Calculated properties

When Ca3IrIn3Sn2 (P-62m) is calculated with DFT (r2SCAN), the mean Bader charge (Ca) is 1.36 e, the mean Bader charge (Ir) is -1.63 e, the mean Bader charge (In) is 0.05 e and the mean Bader charge (Sn) is -1.31 e.
When La3Rh2(CN)2N (No. 139) is calculated with DFT (r2SCAN), the mean Bader charge (La) is 1.70 e, the mean Bader charge (Rh) is -0.01 e, the mean Bader charge (C) is 0.00 e and the mean Bader charge (N) is -1.69 e.
We ran DFT (r2SCAN) on Hf27P16 (No. 71) and found that its mean Bader charge (Hf) is 1.12 e and its mean Bader charge (P) is -1.90 e.
We ran DFT (r2SCAN) on Sr2Pd2Ga (Immm) and found that its mean Bader charge (Sr) is 1.30 e, its mean Bader charge (Pd) is -1.15 e and its mean Bader charge (Ga) is -0.30 e.